DFT results

When a neutral Ga vacancy (site 6 of 7) in Ga7N2P3As2 in P1 (28-atom cell) is calculated with r²SCAN+D3(BJ) (remark: doubtful: the moment doesn't fit the electron count, so bands are partly filled on this k-mesh), the net spin moment of the cell is 0.555 μB and the largest spin moment on one atom is 0.173 μB.

When vanadium-site zirconium (Zr$_{\mathrm{V}}$) in VFeO$_{4}$ in #119 (1 out of 4) is calculated with PBEsol (remark: doubtful), the net spin moment of the cell is 0.011 μB and the largest spin moment on one atom is 3.283 μB.

We ran PBEsol on a neutral native manganese interstitial (Mn$_{\mathrm{i}}$) in MnRaTeO$_{6}$ in #149 (cell size N$_{atoms}$ = 27) and found that its net spin moment of the cell is 15.93 μB and its largest spin moment on one atom is 4.095 μB.

When a neutral oxygen interstitial (O$_{\mathrm{i}}$) in CrKS$_{2}$ in #160 (cell size N$_{atoms}$ = 28) is calculated with LDA, the net spin moment of the cell is 21 μB and the largest spin moment on one atom is 3.305 μB.

When a neutral Te vacancy (site 1 of 2) in Cd5Zn3S6Te2 in R3m (48-atom cell) is calculated with r2SCAN (remark: doubtful), the net spin moment of the cell is 0.201 μB and the largest spin moment on one atom is 0.050 μB.

We ran PBEsol on Fe substituting for Ge (site 3 of 3) in CaGeO3 wollastonite in P-1 (1 in 6) and found that its net spin moment of the cell is 4 μB and its largest spin moment on one atom is 2.781 μB.

When copper-site palladium (PdCu) in CuC$_{2}$N$_{3}$ in #63 (1 out of 6) is calculated with rev-vdW-DF2 (remark: doubtful: the moment doesn't fit the electron count, so bands are partly filled on this k-mesh), the net spin moment of the cell is 0.752 μB and the largest spin moment on one atom is 0.404 μB.

We ran PBEsol on a neutral Rb vacancy (8-fold site) in Rb3AlF6 in I4/m (30-atom cell) and found that its net spin moment of the cell is 1 μB and its largest spin moment on one atom is 0.092 μB.

When Cl substituting for Se (site 1 of 2) in CuBSe2 in Pna21 (1 in 16) is calculated with r2SCAN, the net spin moment of the cell is 1 μB and the largest spin moment on one atom is 0.151 μB.

When sulfur-site arsenic (AsS) in Cs$_{2}$SeS$_{2}$ in #36 (1 out of 12) is calculated with PBEsol+D3(BJ), the net spin moment of the cell is 1 μB and the largest spin moment on one atom is 0.595 μB.

When zinc-site vanadium in zinc blende ZnTe (25% V-doped) is calculated with r2SCAN, the net spin moment of the cell is 3 μB and the largest spin moment on one atom is 2.667 μB.

When calcium-site bismuth (BiCa) in orthorhombic TiCaO$_{3}$ (25% Bi-doped) is calculated with r²SCAN+rVV10 (remark: doubtful), the net spin moment of the cell is 0.279 μB and the largest spin moment on one atom is 0.058 μB.

We ran HSE06 on antimony-site niobium (NbSb) in rhombohedral Sb$_{2}$Te$_{3}$ (1 out of 14) and found that its net spin moment of the cell is 2 μB and its largest spin moment on one atom is 1.446 μB.

We ran r²SCAN+D3(BJ)-ATM on a neutral titanium vacancy (VTi) in TiLu$_{2}$MgO$_{6}$ in #14 (cell size N$_{atoms}$ = 40) and found that its net spin moment of the cell is 4 μB and its largest spin moment on one atom is 0.659 μB.

We ran PBEsol on a neutral germanium vacancy (VGe) (site 3 of 7) in SiGe in #1 (cell size N$_{atoms}$ = 28) (remark: doubtful) and found that its net spin moment of the cell is 0.222 μB and its largest spin moment on one atom is 0.039 μB.

When zirconium-site yttrium (YZr) in TiZrO$_{4}$ in #13 (1 out of 4) is calculated with r2SCAN, the net spin moment of the cell is 0.999 μB and the largest spin moment on one atom is 0.110 μB.

When cadmium-site vanadium in HgCdMgTe$_{3}$ in #115 (1 out of 4) is calculated with PBEsol (remark: doubtful: the moment doesn't fit the electron count, so bands are partly filled on this k-mesh), the net spin moment of the cell is 2.795 μB and the largest spin moment on one atom is 2.329 μB.

When scandium-site iron (FeSc) in Sc$_{4}$C$_{3}$ in #220 (1 out of 16) is calculated with TPSS, the net spin moment of the cell is 3.074 μB and the largest spin moment on one atom is 2.050 μB.

We ran r²SCAN0 on Br substituting for Te (next to 3 Sc) in Sc2GeSb2Te7 in P-3m1 (1 in 21) (remark: doubtful) and found that its net spin moment of the cell is 0.500 μB and its largest spin moment on one atom is 0.102 μB.

When F substituting for O in ilmenite NiTiO3 in R-3 (1 in 24) is calculated with EV93 (remark: not the ground state), the net spin moment of the cell is 15 μB and the largest spin moment on one atom is 1.543 μB.

When chromium-site nickel (NiCr) in CrSbSe$_{3}$ in #62 (1 out of 8) is calculated with r2SCAN, the net spin moment of the cell is 22 μB and the largest spin moment on one atom is 3.068 μB.

When a neutral rubidium vacancy (VRb) in InScRb$_{2}$Cl$_{6}$ in #148 (cell size N$_{atoms}$ = 30) is calculated with r2SCAN, the net spin moment of the cell is 1 μB and the largest spin moment on one atom is 0.388 μB.

When a neutral francium vacancy (VFr) in Fr$_{2}$AsCl$_{5}$ in #107 (cell size N$_{atoms}$ = 32) is calculated with r2SCAN, the net spin moment of the cell is 0.949 μB and the largest spin moment on one atom is 0.082 μB.

We ran r²SCAN+D3(BJ) on a neutral phosphorus vacancy (VP) (site 2 of 4) in GaInPAs in #160 (cell size N$_{atoms}$ = 48) (remark: doubtful: the moment doesn't fit the electron count, so bands are partly filled on this k-mesh) and found that its net spin moment of the cell is 0.875 μB and its largest spin moment on one atom is 0.096 μB.

When sulfur-site arsenic (AsS) (site 3 of 7) in Sn$_{3}$ZrS$_{7}$Se in #1 (1 out of 14) is calculated with r²SCAN+D3(BJ)-ATM, the net spin moment of the cell is 1 μB and the largest spin moment on one atom is 0.422 μB.

We ran r²SCAN+rVV10 on Pb substituting for Al in KAg2AlF6 in R-3 (1 in 4) and found that its net spin moment of the cell is 1 μB and its largest spin moment on one atom is 0.170 μB.

We ran PBEsol on a neutral fluorine vacancy (VF) (6-fold site) in ZrKCs$_{2}$OF$_{5}$ in #107 (cell size N$_{atoms}$ = 30) (remark: doubtful: two programs disagree under PBEsol) and found that its net spin moment of the cell is 1.001 μB.

We ran r²SCAN+rVV10 on Zn substituting for Co in La2CoAlO6 in R-3 (1 in 4) and found that its net spin moment of the cell is 13 μB and its largest spin moment on one atom is 3.126 μB.

When silver-site manganese (MnAg) in chalcopyrite InAgTe$_{2}$ (1 out of 8) is calculated with r2SCAN (remark: doubtful: the moment doesn't fit the electron count, so bands are partly filled on this k-mesh), the net spin moment of the cell is 4.215 μB and the largest spin moment on one atom is 4.363 μB.

We ran HSEsol on a neutral magnesium-on-antimony antisite (MgSb) in Mg$_{2}$BaSb$_{2}$ in #15 (cell size N$_{atoms}$ = 40) and found that its net spin moment of the cell is 1 μB and its largest spin moment on one atom is 0.040 μB.

We ran r2SCAN on a neutral lutetium vacancy (VLu) in LuPO$_{4}$ in #88 (cell size N$_{atoms}$ = 24) and found that its net spin moment of the cell is 3 μB and its largest spin moment on one atom is 0.360 μB.

We ran LDA on N substituting for C (site 4 of 8) in TiSi7C8 in P3m1 (12.5% N) (remark: doubtful) and found that its net spin moment of the cell is 0.111 μB and its largest spin moment on one atom is 0.068 μB.